Simulation summary

Task: estimate the r2SCAN+rVV10 result for a 2-atom Sb cluster on bare CoSi2(111), ending in a Si-Co-Si trilayer (lowest flat-lying form).
Answer: shortest Sb-Sb distance in the cluster 3.00 Å, nearest-neighbor distance to a surface Co atom 2.60 Å, overall charge state of the cluster from Bader charge analysis 0.23 e, net Hirshfeld spin moment of the cluster 0.0 μ_B and adhesion energy relative to the free cluster frozen in its supported geometry (positive = bound) 5.55 eV